Computed values

compound; space group; theory; result
monoclinic C₈H₁₂NO₅PS₂; P2₁/m, #11; HSE; theoretical band gap 5.27 eV
orthorhombic Ca₂Pd₄Sn₃; Cmce, #64; r²SCAN; "width of hyperbolic range 0.00 eV; mean interband ε2 from 800 to 2500 nm 43"
RbHPo; Amm2; r2SCAN+rVV10; energy of formation -0.59 eV per atom
tetragonal SrAg₆In₂; P4/mmm, #123; r²SCAN; "elastic constant (C11) 92.6 GPa; elastic constant (C12) 30.1 GPa; elastic constant (C13) 64.5 GPa; elastic constant (C33) 85.4 GPa; elastic constant (C44) 32.7 GPa; elastic constant (C66) 8.4 GPa"
C14 MoBe2; P63/mmc; r²SCAN; "electrons per atom (filled shells, Mo 4d) 5.1; band centre from the Fermi level (filled shells, Mo 4d) -2.37 eV"
tetragonal Li₆CrO₅Br; I4̄m2, #119; r2SCAN+U; "electron mass (in the ab plane) 6.2 m_e; electron mass (along c) 2.1 m_e"
monoclinic K₃Pb₂PaS₆; C2/m, #12; r2SCAN+rVV10; "hole mass (along a) 0.67 m_e; hole mass (along b) 0.69 m_e"
monoclinic BaCoPaO₅; C2/c, #15; r2SCAN+U; distance to the next valence band of its spin 0.27 eV
trigonal CaAgScCl₆; P3̄1c, #163; r2SCAN+rVV10; "mean Bader basin volume (Ag) 19.8 Å³; mean Bader basin volume (Ca) 13.0 Å³; mean Bader basin volume (Sc) 9.6 Å³; mean Bader basin volume (Cl) 30.1 Å³"
monoclinic Na₂AgCeBr₆; C2, #5; HSE; sizes of the largest moments within atomic spheres (Ce) 0.99 μB
Sn4Sb2AsSe; Fmm2; r2SCAN+rVV10; "interband ε2 (0.5 eV) 98; interband ε2 (0.75 eV) 48; interband ε2 (1 eV) 33; interband ε2 (1.25 eV) 35; interband ε2 (1.5 eV) 38; interband ε2 (2 eV) 33"
triclinic Mn₇(PO₄)₆; P1̄, #2; r2SCAN+U; "bulk over shear modulus 2.32; longitudinal sound speed 5.67 km/s; transverse sound speed 2.96 km/s; mean sound speed 3.32 km/s; Debye temperature 436 K; minimum lattice thermal conductivity 1.3 W/(m K)"
Na3Ag5F8; R-3m; r2SCAN + spin-orbit coupling; "valence spin splitting 0.00 meV; valence spin splitting coefficient α 0.00 eV Å; conduction spin splitting 0.00 meV; conduction spin splitting coefficient α 0.00 eV Å"
monoclinic Cs₂TlVI₆; C2/m, #12; r2SCAN+U+rVV10; "electron density of states mass 4.3 m_e; effective density of conduction states at 300 K 2.2e+20 per cm³; distance to the next conduction band of its spin 0.93 eV; hole mass 4.6 m_e; hole density of states mass 9.7 m_e; effective density of valence states at 300 K 7.6e+20 per cm³"
Ti2CoPt; P4/mmm; r²SCAN; "sizes of spin moments (with spin-orbit coupling, Ti) 0.39 μB; sizes of spin moments (with spin-orbit coupling, Co) 1.38 μB; net spin moment (with spin-orbit coupling) 0.17 μB per formula unit"
monoclinic ordered IrSn₀.₂₅Si₀.₇₅; Pm, #6; r²SCAN; "unscreened plasma energy of free electrons 4.38 eV; least unscreened plasma energy over polarisations 2.41 eV; lowest plasmon 21.29 eV; sunlight absorbed by an opaque piece 52 %; daylight through a 10 nm film 31 %; width of hyperbolic range 0.23 eV"
tetragonal Y₂Pt₄Ga₃Ge; P4̄m2, #115; r²SCAN; "field gradient Vzz (Y) 4.84 ×10²¹ V/m²; field gradient's asymmetry (Y) 0.27; field gradient Vzz (Ge) -3.02 ×10²¹ V/m²; field gradient's asymmetry (Ge) 0.00; quadrupole coupling size (Ge) 14.3 MHz; highest NQR line (Ge) 2.38 MHz"
rhombohedral TlBiSe₂; R3̄m, #166; HSE; "theoretical least direct gap 0.50 eV; theoretical band gap with spin-orbit coupling 0.12 eV; theoretical least direct gap with spin-orbit coupling 0.12 eV"
trigonal Na₂CmF₆; P3̄, #147; r2SCAN shifted to the HSE06 gap; "theoretical onset above band gap 0.22 eV; onset of direct absorption at 10 per μm 2.39 eV; direct absorption at 589 nm 0.00 per μm; efficiency of an ideal solar cell 0.5 μm thick by direct absorption 16.1 %"
rhombohedral Ba₂Rh₃Sn; R3̄m, #166; r²SCAN; "mean Bader basin volume (Ba) 23.0 Å³; mean Bader basin volume (Rh) 21.9 Å³; mean Bader basin volume (Sn) 20.9 Å³"
orthorhombic TlVO₂(TeO₃); Pna2₁, #33; r²SCAN; "field gradient Vzz (Tl) -8.46 ×10²¹ V/m²; field gradient's asymmetry (Tl) 0.87; field gradient Vzz (V) -4.74 ×10²¹ V/m²; field gradient's asymmetry (V) 0.24; quadrupole coupling size (V) 5.96 MHz; highest NQR line (V) 1.27 MHz"
rhombohedral BaSrNiGa; R3m, #160; r2SCAN+rVV10; "interband ε2 (0.5 eV) 59; interband ε2 (0.75 eV) 28; interband ε2 (1 eV) 36; interband ε2 (1.25 eV) 21; interband ε2 (1.5 eV) 14; interband ε2 (2 eV) 9.0"
(HPOCl3)(AsF6); Pnma; r2SCAN+rVV10; "electrons per atom (filled shells, P 3p) 1.4; band centre from the valence band top (filled shells, P 3p) -4.74 eV; electrons per atom (filled shells, O 2p) 4.9; band centre from the valence band top (filled shells, O 2p) -3.29 eV; electrons per atom (filled shells, Cl 3p) 5.1; band centre from the valence band top (filled shells, Cl 3p) -1.51 eV"
orthorhombic Li₂PbCdF₈; Cmmm, #65; r²SCAN; "mean Bader charge (Li) 0.92 e; mean Bader charge (Pb) 2.51 e; mean Bader charge (Cd) 1.51 e; mean Bader charge (F) -0.73 e"